compound & space group & case & method & N(E) within ~0.4 eV of E$_{F}$ [states/eV per atom] \\
\hline
Li$_{7}$Pb$_{2}$ & No. 65 & - & PBE & 0.205 \\
Ru & No. 225 & - & LDA (VWN) & 1.010 \\
TiTaC & Imma & - & PBE & 0.615 \\
InAg$_{2}$Sb & No. 25 & - & PBE+SOC & 0.358 \\
Zr$_{5}$SiSb$_{3}$ & No. 193 & Sn$_{\mathrm{Sb}}$, Sn doping level: 16.7% & r²SCAN+rVV10 & 0.411 \\
Ru$_{2}$Pt & No. 71 & - & PBEsol & 0.894 \\
NbSiC2 & P3m1 & N substituting for C (site 1 of 6), 5.56% N & PBEsol & 0.198 \\
ordered Mo$_{0.25}$W$_{0.75}$GeSi & No. 107 & In$_{\mathrm{Si}}$ (next to 5 Ge, 1 Mo and 4 W), In doping level: 5% & PBEsol & 0.205 \\
Pd5InP & P4/mmm & - & r2SCAN & 0.205 \\
NbC & No. 139 & Vac$_{\mathrm{C}}^{×}$, -0.8% biaxial strain in the (001) plane, 32-atom supercell & PBEsol & 0.368 \\
ordered HfTa$_{0.5}$Nb$_{0.5}$C$_{2}$ & No. 10 & - & PBE & 0.281 \\
Ru$_{3}$TiAl$_{2}$ & No. 164 & - & PBE & 0.599 \\